DFT results

1. θ-Fe₄Al₁₃ (C2/m): vdW-DF3-opt2 spin moment at the Fe site 0.00 μ_B
2. hexagonal Fe₂BP₃O₁₂ (P6₃/m): rev-vdW-DF2 spin moment at the Fe site 3.75 μ_B